Computed values

transition-state theory on HSE06-D3(BJ)//r2SCAN+rVV10 predicts that the reaction O-H* + BuCCH → O-(BuCCH·H)* (BuCCH = 1-hexyne) on a-Al2O3 slab with 7.2 surface OH per nm² (surface cell area 1.11 nm², p = 10 Pa) (remark: r2SCAN+rVV10 missed its lab check on sticking probabilities; includes a surface proton's move; one patch of a glass that a learned potential made; other bonds change too; the slab has a lower form) has an activation energy for reaction out of the adsorbed state from the Arrhenius equation at 250 °C of 1.46 eV, a log10 of the rate constant from the adsorbed state in s⁻¹ at 250 °C of -3.2, a log10(k_rev/s⁻¹) at 250 °C of -0.4 and a log₁₀ of the forward reaction rate per surface site (s⁻¹) at 250 °C, back reaction ignored of -7.7.
transition-state theory on HSE06-D3(BJ)//r2SCAN+rVV10 predicts that the reaction O-H* + Hf(NMe2)4 → O-Hf(NMe2)3* + HNMe2 (Hf(NMe2)4 = tetrakis(dimethylamido)hafnium) at a full inhibitor layer of methanesulfonic acid (bound by MeSO3H + OH* → CH3SO3* + H2O; 3.4 per nm²), less one molecule per cell, on a-SiO2 slab with 4.1 surface OH per nm² (surface cell area 1.45 nm², p = 10 Pa) (remark: not checked against measurements; an unconfirmed saddle; one patch of a glass that a learned potential made; the slab has a lower form; with estimated vibrations) has an activation energy for reaction out of the adsorbed state from the Arrhenius equation at 250 °C of 0.12 eV, a log10 of the rate constant from the adsorbed state in s⁻¹ at 250 °C of 12.0, a log10(k_rev/s⁻¹) at 250 °C of 10.3 and a lg of the reactive collision probability at the surface at 250 °C of -4.1.
transition-state theory on HSE06-D3(BJ)//r2SCAN+rVV10 predicts that the reaction O-H* + MoCl5 → O-MoCl4* + HCl at a full inhibitor layer of acetic acid (bound by AcOH + OH* → C2H3O2* + H2O; 4.1 per nm²), less one molecule per cell, on a-TiO2 slab with 4.1 surface OH per nm² (surface cell area 1.46 nm², p = 10 Pa) (remark: not checked against measurements; from a constrained structure, not a true saddle; one patch of a glass that a learned potential made; with estimated vibrations) has an activation energy for reaction out of the adsorbed state from the Arrhenius equation at 400 °C of 0.08 eV, a log10 of the rate constant from the adsorbed state in s⁻¹ at 400 °C of 12.6 and a lg of the reactive collision probability at the surface at 400 °C of 0.0.
transition-state theory on r2SCAN+rVV10 gives the reaction N-H* + IMe → N* and (IMe·H)* (IMe = 1,3-dimethylimidazol-2-ylidene) on non-crystalline Si3N4 with 4.3 surface NH2 and 4.3 surface NH per square nanometer (surface cell area 1.16 nm², p = 10 Pa) (remark: this method missed its lab check on sticking probabilities; its edge-sharing tetrahedra may be unusually reactive; one patch of a glass that a learned potential made; the slab has a lower form) an activation energy for reaction out of the adsorbed state from the Arrhenius equation at 250 °C of 0.37 eV, a log10 of the prefactor of the reaction from the adsorbed state in s⁻¹ at 250 °C of 11.3, a log10 of the rate constant from the adsorbed state in s⁻¹ at 250 °C of 7.7, a log10(k_rev/s⁻¹) at 250 °C of 12.8 and a log₁₀ of the forward reaction rate per surface site (s⁻¹) at 250 °C, back reaction ignored of 3.7.
transition-state theory on optB88-vdW//r2SCAN+rVV10 predicts that the reaction Ru(EtCp)2 → C14H17Ru* + H* (by C-H scission; Ru(EtCp)2 = bis(ethylcyclopentadienyl)ruthenium) at a full inhibitor layer of 1-hexyne (bound by BuCCH → C6H9* + ½ H2; 6.3 per nm²) on bare Ru(0001) slab (surface cell area 1.57 nm², p = 10 Pa) (remark: not checked against measurements; a surface atom is drawn up, over an unknown barrier; from a constrained structure, not a true saddle; with estimated vibrations) has an activation energy for reaction out of the adsorbed state from the Arrhenius equation at 250 °C of 5.06 eV, a log10 of the rate constant from the adsorbed state in s⁻¹ at 250 °C of -35.9 and a lg of the reactive collision probability at the surface at 250 °C of -47.7.
transition-state theory on rev-vdW-DF2//r2SCAN+rVV10 gives the reaction MoCl5 → MoCl4* + Cl* at a full inhibitor layer of tris(dimethylamino)(methyl)silane (bound by SiMe(NMe2)3 → SiC5H15N2* + C2H6N*; 1.3 per nm²) on bare W(110) slab (surface cell area 1.48 nm², p = 10 Pa) (remark: not checked against measurements; the inhibitors move aside, over an unknown barrier; with estimated vibrations) an activation energy for reaction out of the adsorbed state from the Arrhenius equation at 400 °C of 0.28 eV, a log10 of the rate constant from the adsorbed state in s⁻¹ at 400 °C of 11.1, a log10(k_rev/s⁻¹) at 400 °C of 11.8 and a log₁₀ of the forward reaction rate per surface site (s⁻¹) at 400 °C, back reaction ignored of 4.1.
transition-state theory on optB88-vdW//r2SCAN+rVV10 gives the reaction O-H* + MoCl5 → O-MoCl4* + HCl at a full inhibitor layer of 3-hexyne (bound by hexyne + H* → C6H11*; 2.7 per nm²) on amorphous MoO3 with 4.1 OH per nm² (a model of molybdenum's native oxide) (1.46 nm² cell, gas at 10 Pa) (remark: not checked against measurements; a higher saddle may lie on the way; from a constrained structure, not a true saddle; one patch of a glass that a learned potential made; the products lie above the transition state; with estimated vibrations) an activation energy for reaction out of the adsorbed state from the Arrhenius equation at 400 °C of 0.80 eV, a log10 of the rate constant from the adsorbed state in s⁻¹ at 400 °C of 8.2 and a lg of the reactive collision probability at the surface at 400 °C of -3.7.
transition-state theory on optB88-vdW//r2SCAN+rVV10 predicts that the reaction MoCp2H2 → MoH(C5H5)2* + H* (MoCp2H2 = bis(cyclopentadienyl)dihydridomolybdenum) on Cu2O(100) with bridging OH at an areal density of 5.6/nm², standing in for copper's native oxide (surface cell area 1.43 nm², p = 10 Pa) (remark: r2SCAN+rVV10 missed its lab check on sticking probabilities; a lower path may exist) has an activation energy for reaction out of the adsorbed state from the Arrhenius equation at 250 °C of 1.66 eV, a log10 of the rate constant from the adsorbed state in s⁻¹ at 250 °C of -3.7, a log10(k_rev/s⁻¹) at 250 °C of -1.5 and a log₁₀ of the forward reaction rate per surface site (s⁻¹) at 250 °C, back reaction ignored of -7.4.
transition-state theory on HSE06-D3(BJ)//r2SCAN+rVV10 gives the reaction Ge-H* + BCl3 → Ge-Cl* + BHCl2 on Ge(100)-(2×1) with H-Ge-Ge-H surface dimers (one H per dimer atom) (surface cell area 1.28 nm², p = 10 Pa) (remark: r2SCAN+rVV10 missed its lab check on sticking probabilities) an activation energy for reaction out of the adsorbed state from the Arrhenius equation at 250 °C of 0.47 eV, a log10 of the rate constant from the adsorbed state in s⁻¹ at 250 °C of 8.1, a log10(k_rev/s⁻¹) at 250 °C of 7.4 and a lg of the reactive collision probability at the surface at 250 °C of -5.1.
transition-state theory on rev-vdW-DF2//r2SCAN+rVV10 predicts that the reaction O-H* + HfCl4 → O-HfCl3* + HCl at a full inhibitor layer of CF3COOH (bound by CF3COOH + OH* → C2O2F3* + H2O; 4.2 per nm²), less one molecule per cell, on amorphous HfO2 with 6.7 OH per nm² (1.19 nm² cell, gas at 10 Pa) (remark: not checked against measurements; from a constrained structure, not a true saddle; one patch of a glass that a learned potential made; the products lie above the transition state; with estimated vibrations) has an activation energy for reaction out of the adsorbed state from the Arrhenius equation at 250 °C of 0.64 eV, a log10 of the rate constant from the adsorbed state in s⁻¹ at 250 °C of 7.0 and a lg of the reactive collision probability at the surface at 250 °C of -7.4.
transition-state theory on optB88-vdW//r2SCAN+rVV10 gives the reaction Ru(EtCp)2 → C14H17Ru* + H* (by C-H scission; Ru(EtCp)2 = bis(ethylcyclopentadienyl)ruthenium) at a full inhibitor layer of 3-hexyne (bound by hexyne → C6H9* + ½ H2; 3.4 per nm²), less one molecule per cell, on bare Co(0001) (1.47 nm² cell, gas at 10 Pa) (remark: not checked against measurements; with estimated vibrations) an activation energy for reaction out of the adsorbed state from the Arrhenius equation at 250 °C of 0.89 eV, a log10 of the rate constant from the adsorbed state in s⁻¹ at 250 °C of 4.6, a log10(k_rev/s⁻¹) at 250 °C of 8.2 and a lg of the reactive collision probability at the surface at 250 °C of -5.2.
transition-state theory on optB88-vdW//r2SCAN+rVV10 predicts that the reaction RuO4 → RuO3* + O* at a full inhibitor layer of 3-hexyne (bound by hexyne → C6H9* + ½ H2; 2.7 per nm²), less one molecule per cell, on bare Cu(111) slab (surface cell area 1.48 nm², p = 10 Pa) (remark: not checked against measurements; with estimated vibrations) has an activation energy for reaction out of the adsorbed state from the Arrhenius equation at 250 °C of 0.15 eV, a log10 of the rate constant from the adsorbed state in s⁻¹ at 250 °C of 11.8, a log10(k_rev/s⁻¹) at 250 °C of 11.0 and a log₁₀ of the forward reaction rate per surface site (s⁻¹) at 250 °C, back reaction ignored of 4.3.
transition-state theory on HSE06-D3(BJ)//r2SCAN+rVV10 predicts that the reaction O-H* + HfCp(NMe2)3 → O-Hf(C5H5)(NMe2)2* + HNMe2 (HfCp(NMe2)3 = (cyclopentadienyl)tris(dimethylamido)hafnium) on a-Si2N2O with NH2, OH and NH surface densities of 1.7, 3.4 and 3.4 nm⁻² (surface cell area 1.18 nm², p = 10 Pa) (remark: r2SCAN+rVV10 missed its lab check on sticking probabilities; its edge-sharing tetrahedra may be unusually reactive; one patch of a glass that a learned potential made; the slab has a lower form) has an activation energy for reaction out of the adsorbed state from the Arrhenius equation at 250 °C of 0.06 eV, a log10 of the rate constant from the adsorbed state in s⁻¹ at 250 °C of 11.9, a log10(k_rev/s⁻¹) at 250 °C of 6.5 and a lg of the reactive collision probability at the surface at 250 °C of 0.0.
transition-state theory on HSE06-D3(BJ)//r2SCAN+rVV10 gives the reaction Si-H* + Ru(chd)(CO)3 → Si-Ru(CO)3(chd·H)* (Ru(chd)(CO)3 = tricarbonyl(1,3-cyclohexadiene)ruthenium) on Si(100)-(2×1) with H-Si-Si-H surface dimers (one H per dimer atom) (surface cell area 1.18 nm², p = 10 Pa) (remark: r2SCAN+rVV10 missed its lab check on sticking probabilities; the saddle may be that of another motion; with estimated vibrations) an activation energy for reaction out of the adsorbed state from the Arrhenius equation at 250 °C of 1.19 eV, a log10 of the rate constant from the adsorbed state in s⁻¹ at 250 °C of 2.0, a log10(k_rev/s⁻¹) at 250 °C of 2.6 and a log₁₀ of the forward reaction rate per surface site (s⁻¹) at 250 °C, back reaction ignored of -6.8.
transition-state theory on HSE06-D3(BJ)//r2SCAN+rVV10 gives the reaction O-H* + HfCp2Cl2 → O-Hf(C5H5)2Cl* + HCl (HfCp2Cl2 = dichlorobis(cyclopentadienyl)hafnium) on amorphous Ta2O5 with 4.7 OH per nm² (1.27 nm² cell, gas at 10 Pa) (remark: r2SCAN+rVV10 missed its lab check on sticking probabilities; one patch of a glass that a learned potential made; the slab has a lower form; with estimated vibrations) an activation energy for reaction out of the adsorbed state from the Arrhenius equation at 250 °C of 0.73 eV, a log10 of the rate constant from the adsorbed state in s⁻¹ at 250 °C of 4.4, a log10(k_rev/s⁻¹) at 250 °C of 10.6 and a lg of the reactive collision probability at the surface at 250 °C of 0.0.
transition-state theory on HSE06-D3(BJ)//r2SCAN+rVV10 predicts that the reaction O-H* + Hf(NMe2)4 → O-Hf(NMe2)3* + HNMe2 (Hf(NMe2)4 = tetrakis(dimethylamido)hafnium) at a full inhibitor layer of bis(dimethylamino)dimethylsilane (bound by SiMe2(NMe2)2 + H* → SiC4H12N* + C2H7N; 2.3 per nm²), less one molecule per cell, on hydroxylated m-ZrO2(-111) surface (4.5 bridging OH/nm²) (surface cell area 1.33 nm², p = 10 Pa) (remark: not checked against measurements; with estimated vibrations) has an activation energy for reaction out of the adsorbed state from the Arrhenius equation at 250 °C of 0.46 eV, a log10 of the rate constant from the adsorbed state in s⁻¹ at 250 °C of 8.7, a log10(k_rev/s⁻¹) at 250 °C of 8.3 and a lg of the reactive collision probability at the surface at 250 °C of 0.0.